DFT results

RPBE ΔSCF on r²SCAN+rVV10 geometries predicts that a surface Cu atom (bonded to 9 Cu, and to 2 C of the adsorbate; 0.2 Å above the adsorbate-free surface's top heavy atom) beside intact adsorbed tricarbonyl(1,3-cyclohexadiene)ruthenium on clean Cu(111) surface (1.14 nm⁻² coverage) (remark: its lab check passed, but had no case like this; partly dissociated, with a bond stretched by over 18%; at best metastable, as a reacted form is lower) has a Cu 2p3/2 core-level binding energy relative to E_F (calibrated against one experimental peak) of 932.64 eV and a Cu 2p3/2 chemical shift referenced to the substrate's own Cu 2p3/2 line of -0.17 eV.